DFT results

1. rhombohedral InGaZnO₄ (R3m) with Zr substituting for 11.1% of the Zn (1.4×10²¹ dopants per cm³), crystalline, Ga and Zn in distinct layers, ordered neutral dopants, lattice constants fixed at pristine r2SCAN values, SOC neglected: TASK on r2SCAN geometries (remark: not checked against measurements) mean E − E_VBM of the Zr d level in the CB 5.44 eV, lower edge of the Zr d level in the conduction band relative to the VBM 5.33 eV, E_top − E_VBM for the Zr d level in the conduction band 5.60 eV, degree of filling of the Zr d-derived band lying in the conduction band 0.0 %, percentage zirconium character of the resonant Zr d level in the conduction band 67 %
2. low-density amorphous InGaZnO₄ (5.24 g/cm³), O atom (bonded to 3 In; 3.89 Å from the defect) at interstitial H (charge -1; as a hydroxyl; nearest metals In at 2.6 Å, In at 2.6 Å, Ga at 2.7 Å, Ga at 2.8 Å and In at 2.8 Å): r²SCAN (remark: not checked against measurements; a learned potential made the glass; metals trap two of the electrons, and in HSE06 such forms are almost never as stable as charge +1; without the cell's charged background, about 0.2 eV higher per unit of positive charge; with the core hole its sign may differ) initial-state O 1s core-level binding energy shift relative to the O average in the defect-free film -0.43 eV, initial-state ΔBE(O 1s) vs. the same atom without the defect -0.10 eV
3. amorphous SiO₂ surface with an OH density of 4.1 nm⁻², reaction O-H* + Hf(NEtMe)4 → O-Hf(NEtMe)3* + HNEtMe (Hf(NEtMe)4 = tetrakis(ethylmethylamido)hafnium) at a full inhibitor layer of acetic acid (bound by AcOH + OH* → C2H3O2* + H2O; 3.4 per nm²), less one molecule per cell,, 1.45 nm² surface unit cell: ωB97M-V//r2SCAN+rVV10 (remark: not checked against measurements; from a constrained structure, not a true saddle; one patch of a glass that a learned potential made; the slab has a lower form) apparent activation energy relative to the separated reactants -0.87 eV, surface reaction barrier starting from the adsorbed state 0.15 eV
4. bixbyite indium(III) oxide, substitutional sulfur on the oxygen site, net magnetization 1 μB (q = +1), 0 μB (q = 0): HISS (remark: one charge is never the lowest (negative U); the host also self-traps holes; such values missed their lab check) classical (Franck-Condon) emission energy for radiative hole capture at charge 0 0.36 eV, Franck-Condon photoionization energy for hole release from charge +1 2.93 eV
5. bare Cu(111) surface relative to amorphous Ta₂O₅ with 4.7 OH nm⁻², initial uptake of Hf(NO3)4 with no inhibitor, 10 Pa precursor partial pressure: transition-state theory on optB88-vdW//r2SCAN+rVV10 (no better than guessing on published processes) (remark: r2SCAN+rVV10 missed its lab check on sticking probabilities; first steps on ideal surfaces, not a film's selectivity; one patch of a glass that a learned potential made; the slab has a lower form; this approach missed its lab check on selectivity; uptake on Cu(111) may be too high; uptake on Ta2O5 may be too high) base-10 logarithm of the uptake rate on Cu(111) relative to Ta₂O₅ at 150 °C 0.0, base-10 logarithm of the uptake rate on Cu(111) relative to Ta₂O₅ at 250 °C 0.0, base-10 logarithm of the uptake rate on Cu(111) relative to Ta₂O₅ at 350 °C 0.0
6. gas-phase reaction AsH2 → AsH + H: r2SCAN-D4//PBE0-D3(BJ) bond dissociation enthalpy, ΔH_298 290.5 kJ mol⁻¹
7. reaction Ru(PhEt)(chd)* + O* → Ru(cyclo[C(CHCH3)CHCHCHCHCH])(chd)* + OH* on Ru(0001) precovered with 5.0 O per nm², 1.59 nm² cell, PhEt: ethylbenzene, chd: 1,3-cyclohexadiene: r2SCAN+rVV10//rev-vdW-DF2 (remark: the same calculation in rev-vdW-DF2 missed its lab check on clean surfaces' barriers) Ea relative to separately adsorbed reactants 1.59 eV
8. reaction Al(CH3)2(Cp)* → Al(CH3)2* + (Cp)* on Al/Ni-terminated NiAl(110): RPBE//rev-vdW-DF2 (remark: this method puts whole depositions too far uphill) ΔEr (each adsorbed species calculated separately) -0.37 eV
9. fluorinated m-ZrO₂(001), 7.5 bridging F nm⁻², after an uptake of 5.6 HF nm⁻², reaction HF(g) → HF(surface, split or whole), surface unit cell of 1.07 nm²: r2SCAN+rVV10 (remark: not checked against measurements; a rebuilt layer, which a real surface needn't reach) coverage-averaged reaction energy, 0 → this coverage -1.51 eV, mean ΔE_rxn from 3.7 nm⁻² up to this coverage -1.38 eV
10. gaseous CHClBrI, name: bromochloroiodomethane: CCSD(T)//ωB97X-D3(BJ) (remark: not checked against measurements) IP_ad (cation rearranges during geometry optimization) 9.61 eV, vertical electron affinity 0.29 eV, adiabatic EA with the anion optimized to a complex of weakly interacting fragments 1.48 eV, anion vertical detachment energy (anion consists of loosely bound fragments) 3.38 eV
11. reaction PH₃(a) → PH₂(a) + H(a) on RhSi(011) in the MnP structure with Si termination (axes b < a < c): RPBE//rev-vdW-DF2 (remark: the barrier may be too low, as DFT didn't follow the whole path) ETS − EIS, with the adsorbed reactant as initial state 0.48 eV, transition-state energy relative to the gas-phase reactant -0.07 eV
12. bare Mo(110) slab, surface Mo atom (bonded to 10 Mo, and to Ru of the adsorbate; 0.1 Å above the adsorbate-free surface's top heavy atom) beside intact adsorbed (2,4-dimethylpentadienyl)(ethylcyclopentadienyl)ruthenium, adsorbed at a surface density of 0.89 × 10¹⁴ per cm²: r2SCAN ΔSCF on r2SCAN+rVV10 geometries (remark: its lab check passed, but had no case like this; partly dissociated, with a bond stretched by over 18%) Mo 3d5/2 core-level binding energy relative to EF (calibrated against one experimental peak) 227.73 eV, binding energy offset of the molybdenum 3d5/2 photoemission peak from the substrate's own peak -0.16 eV, Mo 3d5/2 core-level shift excluding final-state screening, relative to the same line of the substrate -0.04 eV, final-state term of ΔEB(Mo 3d5/2) relative to the substrate peak -0.12 eV
13. Ti(NH)F2 adsorbed on N/Ti-terminated TiN(100): rev-vdW-DF2 (remark: this method missed its lab check) formation energy ΔEf with respect to solid titanium and gaseous HF, NH₃ and H₂ -4.87 eV
14. the asymmetric 61.9° grain boundary (1 -5 5)/(-7 -1 1) (Σ17) in fcc Cu: r²SCAN excess volume per area, ΔV/A 0.15 Å, min. Cu-Cu interatomic distance, d_min 2.37 Å
15. Si (silicon), substitutional carbon dopant complexed with an interstitial carbon atom, charge 0, spin 1, about D2d symmetry, nucleus: Si with 4 Si at 2.35 Å, 5.49 Å from the atom with the most spin, mean of 8 alike: r2SCAN on HSE06 geometries (remark: the isotropic part lacks core polarization) ²⁹Si isotropic hf coupling (Axx + Ayy + Azz)/3 -7.02 MHz, A_dip(²⁹Si) (A∥ = A_iso + 2A_dip) -0.58 MHz
16. δ-Al₃Ni₂ (space group P3̄m1, no. 164): r2SCAN + Boltzmann transport (remark: this method missed its lab check) phonon-limited electron mean free path at 295 K along the a axis, calculated as ρλ divided by the phonon-limited resistivity 28.1 nm, electron mean free path λ along c at 295 K, from the ρλ product and the phonon-limited resistivity 32.3 nm, λe along a (current-weighted, T = 295 K) 30.2 nm, c-axis electron mean free path at 295 K (current-weighted average) 35.4 nm
17. (Zn, Ti)-codoped w-AlN with Zn on 8.33% and Ti on 8.33% of cation sites, (0001) growth plane, -3% biaxial strain, disorder represented by a single quasi-random Al₄₀Zn₄Ti₄N₄₈ supercell: LDA (remark: not checked against measurements) stiffened longitudinal acoustic velocity along c 10.55 km s⁻¹
18. gaseous RuO3⁻, doublet, anion of: ruthenium trioxide: ωB97X-D3(BJ) net atomic charge of ruthenium in the Hirshfeld scheme 0.43 e, algebraically smallest Hirshfeld charge of an individual oxygen atom -0.49 e, highest q_Hirshfeld among the O atoms -0.45 e, Hirshfeld spin on Ru 0.50, lowest Hirshfeld atomic spin density among the O atoms -0.12, highest Hirshfeld atomic spin density on any O atom 0.32
19. substitutional Sr on the Hf site with a paired O vacancy at the 180° domain boundary on the (010) plane in polar Pca2₁ Hf₀.₅Zr₀.₅O₂, tetragonal pattern preserved, polar layers aligned, layered cation ordering along c, charge state 0, defect at (0, 0, 0) and (0.25, -0.25, 0.25) in the nonpolar parent cell, 3-fold coordinated O site, one defect per 53 Å² of wall area, wall motion with O remaining inside its cation tetrahedron: r2SCAN on r2SCAN+rVV10 geometries (remark: not checked against measurements) total barrier to moving the same area of domain wall with no defect present 0.158 eV
20. rhombohedral InGaZnO₄ (R3m) with Al substituting for 11.1% of the Ga (1.4×10²¹ dopants per cm³), Ga and Zn occupying separate layers, ordered neutral dopants, lattice vectors from the r2SCAN-relaxed undoped crystal: r²SCAN (remark: not checked against measurements) mean normal strain (εxx + εyy + εzz)/3 on freeing the cell -0.164 %, relative change in lattice parameter c on relaxing the cell -0.074 %, linear strain transverse to c on releasing the cell constraint -0.210 %, (Δa/a)/N_dopant -1.21 Å³, calculated strain-induced band-gap shift (dopant lattice strain only) 0.017 eV
21. isolated neutral Nb–Ag diatomic system, lowest potential curve found, separated-atom asymptote set to zero: scalar-relativistic ωB97M-V (remark: not checked against measurements) interaction energy ΔE_int at 1.3 Å 53.07 eV, interaction energy ΔE_int at 1.4 Å 34.58 eV, interaction energy ΔE_int at 1.5 Å 22.56 eV, interaction energy ΔE_int at 1.6 Å 14.65 eV, interaction energy ΔE_int at 1.8 Å 5.850 eV, interaction energy ΔE_int at 2 Å 1.797 eV
22. electron-impact polar dissociation of ScH gas to H⁻ + Sc⁺: PBE0-D3(BJ)//ωB97X-D3(BJ) (remark: not checked against measurements; a ground state's spin is unsure) thermochemical threshold Eth(0 K) 8.06 eV
23. TaSi₂ (tantalum disilicide) (space group P6₂22, no. 180), substitutional cobalt on the silicon site: optB86b-vdW on r2SCAN geometries local magnetic moment on Co 0.3 μB
24. aqueous reaction between the OH⁻ anion and Si(OH)₂F-H that breaks the Si–H bond, 3 additional explicit water molecules, 1 M etchant, associative mechanism: DLPNO-CCSD(T)/CBS//B3LYP-D4 plus ωB97M-V/SMD solvation (remark: this method missed its lab check) Gibbs free energy barrier at 25 °C (largest rise from the reactants or any preceding minimum) 52.6 kJ mol⁻¹, log₁₀(k_TST/s⁻¹) per bond (25 °C, [etchant] = 1 M) 3.6